Crystal & Space group & System & Method & Result \\
\hline
SbAlTe3 & P21/m & (010) surface, 4.0 Å film & SCAN & calculated lowest direct bandgap 1.866 eV \\
ordered Sr0.25Ca0.75Cu & P3m1 & - & PBEsol & lowest optical phonon frequency at Γ (imaginary shown as negative) 25.63 cm-1 \\
Li2MgSiS4 & I-42m & - & optB88-vdW & mean atomic volume 20.4 A^3/atom \\
Al2WTi3 & P4/mmm & rhenium at the tungsten position, 1 in 4 & HSE06 & substitution energy -1.04 eV \\